Calculated properties

1. Ti4CN (space group #119), (100) surface plane, film thickness 8.3 Å: r²SCAN (remark: doubtful: it includes the strain energy of another functional's geometry) surface energy 1.95 J/m2
2. MoCrC2 (space group #164), (10-10) surface plane, film thickness 4.9 Å: PBEsol (remark: doubtful) surface energy 2.56 J/m2
3. Ta2WMo3 (space group Amm2), (010) surface, 4.6 Å film: EAM (force field) surface energy 2.19 J/m2
4. ilmenite-type ZnGeO3, (11-20) surface plane, film thickness 10.0 Å: MACE-MPA-0 (machine-learned potential) surface energy 1.01 J/m2
5. GeSe2 (space group Pa-3), (110) surface, 9.6 Å film: PBEsol surface energy 0.24 J/m2
6. Nb2CrMnP2 (space group #31), (100) surface plane, film thickness 7.0 Å: AM05 (remark: doubtful: it includes the strain energy of another functional's geometry) surface energy 2.89 J/m2
7. ordered Hf0.5Ti0.5Si0.5Ge0.5 (space group #6), (010) surface plane, film thickness 16.5 Å: PBEsol surface energy 1.86 J/m2
8. beta-Sn3N4, (0001) surface plane, film thickness 3.4 Å: PET-OMat-S (machine-learned potential) surface energy 0.78 J/m2